According to r²SCAN+rVV10, the etch step (*O)3SiF + CF4(g) → (*O)2SiF2 + *OCF3 (CF4 breaking the Si-O back bond) on a-SiO2 with F at an areal density of 4.1 × 10¹⁴ cm⁻² (site: Si, initial bonds: F 1.56 Å, O 1.61 Å, O 1.62 Å, O 1.64 Å, bond broken: 1.64 Å, cell area: 1.45 nm²) (remark: one patch of a glass that a learned potential made; one site of one small amorphous model; the surface is metastable, as it has a lower form; charges from the smooth valence density) has a Bader charge Q_B (reacting O, TS) of -1.55 e, a Bader charge Q_B (reacting Si, TS) of 3.28 e, a Bader charge Q_B (reacting C, TS) of 2.61 e and a Bader charge Q_B (reacting F, TS) of -0.82 e.